Simulation summary

| Formula | Case | Functional | Remark | Result |
|---|---|---|---|---|
| a-SiO2 (4.1 OH/nm²) | reaction O-[C4H12NSi]* + Ru(EtCp)2 → O-Ru(EtCp)* + [C4H12NSi]EtCp (Ru(EtCp)2 = bis(ethylcyclopentadienyl)ruthenium) at a full inhibitor layer of bis(dimethylamino)dimethylsilane (bound by SiMe2(NMe2)2 + H* → SiC4H12N* + C2H7N; 2.1 per nm²), cell footprint 1.45 nm², gas pressure set to 10 Pa | transition-state theory on ωB97M-V//r²SCAN+rVV10 | not checked against measurements; from a constrained structure, not a true saddle; one patch of a glass that a learned potential made; the final products' energy is unknown; the slab has a lower form; with estimated vibrations | log10(r_net / s⁻¹) per site at 150 °C, competing reactions neglected -45.3; log10(r_net / s⁻¹) per site at 250 °C, competing reactions neglected -37.3; log10(r_net / s⁻¹) per site at 350 °C, competing reactions neglected -31.8 |
| a-Al2O3 (7.2 OH/nm²) | reaction C3H7Cl2Si* + H* → C3H8 + Cl2Si* at a full inhibitor layer of trichloro(propyl)silane (bound by Si(nPr)Cl3 + H* → SiC3H7Cl2* + HCl; 2.7 per nm²), 1.11 nm² supercell | transition-state theory on ωB97M-V//r²SCAN+rVV10 | r2SCAN+rVV10 missed its lab check on layers' densities and losses; a lower path may exist; one patch of a glass that a learned potential made; the loss may only thin the layer; the saddle may be that of another motion; the slab has a lower form; with estimated vibrations | log10(r_net / s⁻¹) per site at 150 °C, competing reactions neglected -16.0; log10(r_net / s⁻¹) per site at 250 °C, competing reactions neglected -10.6; log10(r_net / s⁻¹) per site at 350 °C, competing reactions neglected -6.9; log10(r_net / s⁻¹) per site at 450 °C, competing reactions neglected -4.2 |
| clean Mo(110) | reaction Mo(NMe2)4 → Mo(NMe2)3* + NMe2* (Mo(NMe2)4 = tetrakis(dimethylamido)molybdenum), cell footprint 1.12 nm², gas pressure set to 10 Pa | transition-state theory on rev-vdW-DF2//r²SCAN+rVV10 | this method missed its lab check on sticking probabilities; a higher saddle may lie on the way; other bonds change too; the adsorbed molecule has a nearly broken bond | log10(r_net / s⁻¹) per site at 150 °C, competing reactions neglected 4.2; log10(r_net / s⁻¹) per site at 250 °C, competing reactions neglected 4.1; log10(r_net / s⁻¹) per site at 350 °C, competing reactions neglected 4.1; log10(r_net / s⁻¹) per site at 450 °C, competing reactions neglected 4.1 |
| clean Co(0001) | reaction HfCl4 → HfCl3* + Cl* at a full inhibitor layer of acetic acid (bound by AcOH → C2H3O2* + ½ H2; 6.8 per nm²), cell footprint 1.47 nm², gas pressure set to 10 Pa | transition-state theory on rev-vdW-DF2//r²SCAN+rVV10 | not checked against measurements; from a constrained structure, not a true saddle; the inhibitors move aside, over an unknown barrier; the product can fall back, so it assumes a further step that takes 1 s; the top may be a constrained point on the way into the layer; with estimated vibrations | log10(r_net / s⁻¹) per site at 150 °C, competing reactions neglected -2.4; log10(r_net / s⁻¹) per site at 250 °C, competing reactions neglected -4.3; log10(r_net / s⁻¹) per site at 350 °C, competing reactions neglected -5.6 |
| clean Ru(0001) | reaction [C2H3O2]* + Hf(OtBu)4 → OtBu* + [C2H3O2]Hf(OtBu)3* (Hf(OtBu)4 = tetrakis(tert-butoxo)hafnium) at a full inhibitor layer of acetic acid (bound by AcOH → C2H3O2* + ½ H2; 7.6 per nm²), less one molecule per cell,, cell footprint 1.57 nm², gas pressure set to 10 Pa | transition-state theory on rev-vdW-DF2//r²SCAN+rVV10 | not checked against measurements; from a constrained structure, not a true saddle; its electronic state is in doubt; the final products' energy is unknown; with estimated vibrations | log10(r_net / s⁻¹) per site at 150 °C, competing reactions neglected -60.3; log10(r_net / s⁻¹) per site at 250 °C, competing reactions neglected -49.8; log10(r_net / s⁻¹) per site at 350 °C, competing reactions neglected -42.6 |
| a-HfO2 (6.7 OH/nm²) | reaction O-[C6H11]* + HfCp(NMe2)3 → O-Hf(C5H5)(NMe2)2* + [C6H11]NMe2 (HfCp(NMe2)3 = (cyclopentadienyl)tris(dimethylamido)hafnium) at a full inhibitor layer of 3-hexyne (bound by hexyne + H* → C6H11*; 2.5 per nm²), less one molecule per cell,, cell footprint 1.19 nm², gas pressure set to 10 Pa | transition-state theory on r²SCAN+rVV10 | not checked against measurements; an unconfirmed saddle; one patch of a glass that a learned potential made; with estimated vibrations | log10(r_net / s⁻¹) per site at 150 °C, competing reactions neglected -10.1; log10(r_net / s⁻¹) per site at 250 °C, competing reactions neglected -8.9; log10(r_net / s⁻¹) per site at 350 °C, competing reactions neglected -8.1 |
| OH/NH-covered β-Si3N4(0001), with 6.0 OH nm⁻² and 6.0 NH nm⁻² | reaction O-H* + Hf(MeCp)2Me2 → O-Hf(MeCp)Me2* + MeCpH (Hf(MeCp)2Me2 = dimethylbis(methylcyclopentadienyl)hafnium), cell footprint 1.50 nm², gas pressure set to 10 Pa | transition-state theory on rev-vdW-DF2//r²SCAN+rVV10 | this method missed its lab check on sticking probabilities; a lower path may exist; the slab has a lower form; with estimated vibrations | log10(r_net / s⁻¹) per site at 150 °C, competing reactions neglected -13.8; log10(r_net / s⁻¹) per site at 250 °C, competing reactions neglected -11.5; log10(r_net / s⁻¹) per site at 350 °C, competing reactions neglected -9.9; log10(r_net / s⁻¹) per site at 450 °C, competing reactions neglected -8.8 |
| bare TiN(100) | reaction SiMe2(tBu)(NMe2) → C8H20NSi* + H* (by C-H scission, on the surface's metal atoms; SiMe2(tBu)(NMe2) = (tert-butyl)(dimethylamino)dimethylsilane), 1.16 nm² cell, gas at 10 Pa | transition-state theory on rev-vdW-DF2//r²SCAN+rVV10 | this method missed its lab check on sticking probabilities; assumes that the H is carried off; with estimated vibrations | log10(r_net / s⁻¹) per site at 150 °C, competing reactions neglected -13.2; log10(r_net / s⁻¹) per site at 250 °C, competing reactions neglected -11.3; log10(r_net / s⁻¹) per site at 350 °C, competing reactions neglected -9.9; log10(r_net / s⁻¹) per site at 450 °C, competing reactions neglected -8.9 |
| clean Cu(111) | reaction Ru(chd)(CO)3 → Ru(CO)3* + chd* (Ru(chd)(CO)3 = tricarbonyl(1,3-cyclohexadiene)ruthenium), cell footprint 0.88 nm², gas pressure set to 10 Pa | transition-state theory on optB88-vdW//r²SCAN+rVV10 | r2SCAN+rVV10 missed its lab check on sticking probabilities; a lower path may exist; a lower, reacted state exists; crowded by its periodic images; the product can fall back, so it assumes a further step that takes 1 s | log10(r_net / s⁻¹) per site at 150 °C, competing reactions neglected 2.0; log10(r_net / s⁻¹) per site at 250 °C, competing reactions neglected -0.8; log10(r_net / s⁻¹) per site at 350 °C, competing reactions neglected -2.7; log10(r_net / s⁻¹) per site at 450 °C, competing reactions neglected -4.0 |
| hydroxylated monoclinic ZrO2(-111), with 4.5 bridging OH per nm² | reaction [C2H3O2]* + Hf(NMe2)4 → NMe2* + [C2H3O2]Hf(NMe2)3* (Hf(NMe2)4 = tetrakis(dimethylamido)hafnium) at a full inhibitor layer of acetic acid (bound by AcOH + OH* → C2H3O2* + H2O; 4.5 per nm²), less one molecule per cell,, 1.33 nm² cell, gas at 10 Pa | transition-state theory on ωB97M-V//r²SCAN+rVV10 | not checked against measurements; an unconfirmed saddle; in the adsorbed product the ligand only bridges to the surface; the product can fall back, so it assumes a further step that takes 1 s; with estimated vibrations | log10(r_net / s⁻¹) per site at 150 °C, competing reactions neglected -11.7; log10(r_net / s⁻¹) per site at 250 °C, competing reactions neglected -13.5; log10(r_net / s⁻¹) per site at 350 °C, competing reactions neglected -14.8 |
| bare W(110) | reaction HfCp(NMe2)3 → Hf(C5H5)(NMe2)2* + NMe2* (HfCp(NMe2)3 = (cyclopentadienyl)tris(dimethylamido)hafnium) at a full inhibitor layer of methanethiol (bound by MeSH → CH3S* + ½ H2; 8.1 per nm²), 1.48 nm² cell, gas at 10 Pa | transition-state theory on r²SCAN+rVV10 | not checked against measurements; a surface atom is drawn up, over an unknown barrier; from a constrained structure, not a true saddle; the final products' energy is unknown; with estimated vibrations | log10(r_net / s⁻¹) per site at 150 °C, competing reactions neglected -67.1; log10(r_net / s⁻¹) per site at 250 °C, competing reactions neglected -55.7; log10(r_net / s⁻¹) per site at 350 °C, competing reactions neglected -47.9 |
| amorphous Ta2O5 with 4.7 OH per nm² | reaction O-H* + HfI4 → O-HfI3* + HI, 1.27 nm² cell, gas at 10 Pa | transition-state theory on rev-vdW-DF2//r²SCAN+rVV10 | this method missed its lab check on sticking probabilities; includes a surface proton's move; one patch of a glass that a learned potential made; the slab has a lower form | log10(r_net / s⁻¹) per site at 150 °C, competing reactions neglected 2.2; log10(r_net / s⁻¹) per site at 250 °C, competing reactions neglected 3.6; log10(r_net / s⁻¹) per site at 350 °C, competing reactions neglected 3.9; log10(r_net / s⁻¹) per site at 450 °C, competing reactions neglected 3.9 |
| amorphous TiO2 with 4.1 OH per nm² | reaction O-H* + MoCl5 → O-MoCl4* + HCl, 1.46 nm² cell, gas at 10 Pa | transition-state theory on HSE06-D3(BJ)//r²SCAN+rVV10 | r2SCAN+rVV10 missed its lab check on sticking probabilities; includes a surface proton's move; one patch of a glass that a learned potential made; with estimated vibrations | log10(r_net / s⁻¹) per site at 150 °C, competing reactions neglected 4.2; log10(r_net / s⁻¹) per site at 250 °C, competing reactions neglected 4.1; log10(r_net / s⁻¹) per site at 350 °C, competing reactions neglected 4.1; log10(r_net / s⁻¹) per site at 450 °C, competing reactions neglected 4.1 |
| a-InGaZnO4 (6.9 OH/nm²) | reaction [C4H9S]* + HfCl4 → Cl* + [C4H9S]HfCl3 at a full inhibitor layer of butanethiol (bound by BuSH + OH* → C4H9S* + H2O; 5.2 per nm²), cell footprint 1.16 nm², gas pressure set to 10 Pa | transition-state theory on rev-vdW-DF2//r²SCAN+rVV10 | not checked against measurements; from a constrained structure, not a true saddle; in the adsorbed product the ligand only bridges to the surface; one patch of a glass that a learned potential made; the separated products may be too high; the slab has a lower form; with estimated vibrations | log10(r_net / s⁻¹) per site at 150 °C, competing reactions neglected -2.5; log10(r_net / s⁻¹) per site at 250 °C, competing reactions neglected -2.5; log10(r_net / s⁻¹) per site at 350 °C, competing reactions neglected -2.4 |
| amorphous MoO3 with 4.1 OH per nm² (a model of molybdenum's native oxide) | reaction Hf(OtBu)4 → HfC16H36O4(H)* (in which the surface's O-H bond parts, with what it took from the surface in brackets; Hf(OtBu)4 = tetrakis(tert-butoxo)hafnium), 1.46 nm² cell, gas at 10 Pa | transition-state theory on HSE06-D3(BJ)//r²SCAN+rVV10 | r2SCAN+rVV10 missed its lab check on sticking probabilities; no saddle was found; one patch of a glass that a learned potential made; the product can fall back, so it assumes a further step that takes 1 s | log10(r_net / s⁻¹) per site at 150 °C, competing reactions neglected 4.1; log10(r_net / s⁻¹) per site at 250 °C, competing reactions neglected 1.2; log10(r_net / s⁻¹) per site at 350 °C, competing reactions neglected -1.8; log10(r_net / s⁻¹) per site at 450 °C, competing reactions neglected -3.9 |
| Si(100)-(2×1) with two H per dimer, one on each dimer atom | reaction MoO2Br2 → MoOBr2(H)* + O* (in which its Mo-O bond parts, with what it took from the surface in brackets), cell footprint 1.18 nm², gas pressure set to 10 Pa | transition-state theory on optB88-vdW//r²SCAN+rVV10 | r2SCAN+rVV10 missed its lab check on sticking probabilities | log10(r_net / s⁻¹) per site at 150 °C, competing reactions neglected -5.8; log10(r_net / s⁻¹) per site at 250 °C, competing reactions neglected -4.9; log10(r_net / s⁻¹) per site at 350 °C, competing reactions neglected -4.4; log10(r_net / s⁻¹) per site at 450 °C, competing reactions neglected -4.8 |
| AlN(0001) with every outermost Al atom capped, 75% by NH2 and 25% by NH3 | reaction N-H* + Hf(NMe2)4 → N-Hf(NMe2)3* + HNMe2 (Hf(NMe2)4 = tetrakis(dimethylamido)hafnium), cell footprint 1.00 nm², gas pressure set to 10 Pa | transition-state theory on rev-vdW-DF2//r²SCAN+rVV10 | this method missed its lab check on sticking probabilities; crowded by its periodic images; includes a surface proton's move; the polar slab has an unscreened field | log10(r_net / s⁻¹) per site at 150 °C, competing reactions neglected -7.3; log10(r_net / s⁻¹) per site at 250 °C, competing reactions neglected -6.7; log10(r_net / s⁻¹) per site at 350 °C, competing reactions neglected -6.3; log10(r_net / s⁻¹) per site at 450 °C, competing reactions neglected -6.0 |